MS0 predicts that BaCaOsO6 (P3, no. 143) has an alloy formation enthalpy from the P-3 parent compounds Ca2OsO6 and Ba2OsO6 of 34.73 meV atom⁻¹.